When LiLaTe2 in R-3m is calculated with DFT-HSE06, the m$_{e}$* is 0.38 m_0.

We ran DFT-HSE06 on WSBr2I2 in P1 and found that its m$_{e}$* is 1.54 m_0.

We ran r2SCAN+D3(BJ) on InAlPAs in P3m1 (+1.5% uniaxial strain along [1-100]) (remark: doubtful) and found that its m$_{e}$* is 0.37 m_0.

When GeSSe in Ima2 is calculated with r2SCAN+rVV10, the m$_{e}$* is 0.55 m_0.